{"compound": "tetragonal BaTiO3 with an oxygen vacancy at a 180° domain wall on the (100) plane", "system": "with a and b clamped to SrTiO3, charge +2, defect at (0.5, 0.5, 0) of the non-polar parent's cell, one defect per 65 Å² of wall, wall moving held flat", "method": "HSE06 on r²SCAN+rVV10 geometries", "remark": "not checked against measurements; may not be converged with the cell's length", "energy barrier for moving the defect-free domain wall over the same wall area [eV]": 0.413}
{"compound": "the reaction Rh(C2H4)* → Rh* + C2H4* on Al/Rh-terminated RhAl(110)", "method": "rev-vdW-DF2", "remark": "this method puts whole depositions too far uphill", "reaction energy for separately adsorbed reactants and products [eV]": 0.29}
{"compound": "Ti_Rh in the outermost atomic layer of Rh(111)", "method": "rev-vdW-DF2", "remark": "this method missed its lab check on pure metals", "E_f(Ti_Rh) with respect to solid Ti and Rh [eV]": -2.26, "segregation energy relative to the equivalent site 4.3 Å below the surface (negative if this site is favored) [eV]": 0.13}
{"compound": "MoF2* → MoF* + F* on the Si-terminated Mo3Si(110) surface", "method": "harmonic transition-state theory on r²SCAN+rVV10//rev-vdW-DF2", "remark": "the same calculation in rev-vdW-DF2 missed its lab check on barriers", "log10 of the forward rate coefficient in s⁻¹ at 200 °C": 11.5, "log10 of the forward rate coefficient in s⁻¹ at 300 °C": 11.6, "log10 of the forward rate coefficient in s⁻¹ at 400 °C": 11.7, "300 °C reverse rate constant per site at unit coverages, log10(k/s⁻¹)": 7.1}